Computed values

Crystal, Symmetry, Case, Functional, Remark, Result
MgCd3Se3Te, Amm2, -, DFT-HSE06, -, electron band mass 0.14 m_e
MgScZr, I4mm, -, DFT-PBEsol, -, bulk modulus K 61 GPa
HgInAsS, R3m, -, DFT-HSE06, -, calculated lowest direct band-gap energy E_dir 0.349 eV; orientationally averaged effective hole mass (harmonic average) 0.096 m_e
YGaH6, Fm-3m, -, AM05, -, ΔH_f 0.02 eV per atom
Sc2OS2, P4/nmm, -, DFT-r2SCAN, doubtful: the gap is so narrow that the bands may be crossed or inverted, calculated band-gap energy 0.05 eV
Cr3Pt4, I4/mmm, -, r2SCAN-L, -, ΔH_f -0.06 eV per atom
LaYAl2, P4/mmm, -, DFT-PBEsol, -, average volume per atom 24.5 Å3/atom
Ba2Cu3O5, Cmmm, -, PET-OMat-S (machine-learned potential), -, average volume per atom 15.5 Å3/atom
HfVZr3S10, P3m1, -, rev-vdW-DF2, -, magnetic moment per atom 0.07 μ_B/atom
FePt6Ni, P4/mmm, +2% biaxial strain in the (001) plane, DFT-PBEsol, -, magnetic moment per atom 0.60 μ_B/atom
SnGe3C6, I-4m2, -, DFT-r2SCAN, -, D_calc 5.907 g/cm³; mean nearest-neighbor separation 1.911 angstrom; cell parameter a 3.167 angstrom; c-axis length 22.92 angstrom; average nearest-neighbor distance at the 4-coordinate C site 1.933 angstrom
LaAuTe2, R-3m, -, PET-MAD-S 1.6 (machine-learned potential), -, ΔH_f -0.96 eV per atom
SbI3, P-31m, -, r2SCAN+rVV10, -, G_Hill 6.79 GPa; VRH Young's modulus 17.18 GPa; elastic constant C11 29.50 GPa; elastic constant C12 8.74 GPa; elastic constant C13 4.60 GPa
Sn3Br4I2, P-3m1, +1% biaxial strain in the (0001) plane, DFT-r2SCAN, -, electron band mass 0.56 m_e
Al3B5Sb5As3, P3m1, -, mBEEF, -, density of electronic states g(E) within roughly 0.4 eV on either side of the Fermi level 0.110 states/eV per atom
La4PdO7, C2/m, -, DFT-HSE06, -, calculated lowest direct band-gap energy E_dir 2.517 eV